Simulation summary

Crystal; Space group; System; Theory; Result
Li4WO5; I4; -; r2SCAN meta-GGA; "elastic constant C44 94.69 GPa; Poisson's ratio (Hill average) 0.179; longitudinal speed of sound in a polycrystal 5.407 km/s; transverse speed of sound in a polycrystal 3.381 km/s; elastic Debye temperature 536.3 K"
AlGa3P2As2; R3m; -; B3LYP; calculated band gap 2.3 eV
Ti3Au2In; P4/mmm; under 8 GPa pressure; DFT (PBEsol); "lattice constant a 2.875 Å; lattice constant c 11.75 Å; density 11.16 g/cm³; mean distance to the nearest neighbour 2.790 Å; shortest distance from In to its first shell of neighbours 2.875 Å; longest distance from In to its first shell of neighbours 2.912 Å"
Mg4Pd3Zn; R-3m; -; optB88-vdW; density of states within about 0.2 eV of the Fermi level 0.342 states/eV per atom